Computed values

r2SCAN meta-GGA run on Sc5Co4Si [P4/mmm] finished: net magnetization = 0.16 μB/atom
GGA-PBEsol run on Mg3HgSe4 [Pmm2] finished: Debye temperature from elastic wave velocities = 200.9 K
mBEEF run on CdZnMg2O4 [No. 12] finished: E_f = -2.09 eV per atom
HSE06 hybrid DFT run on Al6MnLa [No. 123], ferromagnetic (100) planes stacked antiferromagnetically finished: DOS near EF (about ±0.4 eV) = 0.320 states/eV per atom, largest single-site spin moment (m_max) = 3.404 Bohr magnetons